First-principles data

PBEsol gives Au3Cu3Sn2 in Amm2 (strained +1.5% in shear between [010] and [100]) a density of electronic states g(E) within roughly 0.2 eV on either side of the Fermi level of 0.272 states/eV per atom, an E_strain of 0.433 meV per atom and a σ_shear of 0.525 GPa.